Crystal, Symmetry, Case, Theory, D(E) averaged from about 0.4 eV below to about 0.4 eV above E_F [states/eV per atom]
MoTaS₂Se₂, #156, "Sb_Se (site 1 of 4), substituted fraction x = 1/12", DFT-LDA, 0.531
In₃Pd₂, #164, "Co_Pd, substituted fraction x = 1/12", HSE06 hybrid DFT, 0.259